Calculated properties

| formula | symmetry | functional | result |
|---|---|---|---|
| Ca<sub>2</sub>BiIrO<sub>6</sub> | R-3 | r²SCAN | shear elastic modulus 51.3 GPa; modulus of elasticity 136 GPa; Poisson ratio (ν) 0.32; mass per unit volume 7.09 g/cc; bulk modulus −V(∂P/∂V) 123 GPa; elastic anisotropy index Aᵁ 0.73 |
| Rb<sub>3</sub>K<sub>3</sub>CrCl<sub>8</sub> | C2/m | r2SCAN+U+rVV10 | local magnetic moment on Cr 3.50 Bohr magnetons |